Ni6In2BiSb (space group Pmm2) by DFT-PBEsol → E_f -0.05 eV/atom
MgSiO3 (space group C2/m, no. 12) by DFT-PBE → E_f -2.78 eV/atom; vs experiment: MgSiO3 (enstatite, Pbca): formation enthalpy -1545.6 kJ/mol (298.15 K)
Sb2Se2S (space group Pnma, no. 62) by MACE-MPA-0+D3(BJ) (machine-learned potential) → E_f -0.31 eV/atom
Hf2VSe6 (space group C2/m, no. 12) by PBE+D3(BJ) → E_f -1.07 eV/atom
Ga2TaNbO8 (space group I-42d, no. 122) by DFT (r2SCAN) → E_f -2.55 eV/atom
Ca3BN3 (space group P4/mmm, no. 123) by SevenNet-l3i5 (machine-learned potential) → E_f -1.12 eV/atom
orthorhombic tridymite (SiO2) (space group C222_1, no. 20) by DFT-PBE → E_f -2.78 eV/atom; vs experiment: SiO2 (α-tridymite): formation enthalpy -909.06 kJ/mol (298 K)
BaTeO3 (space group P21/m) by MACE-MPA-0 (machine-learned potential) → E_f -2.11 eV/atom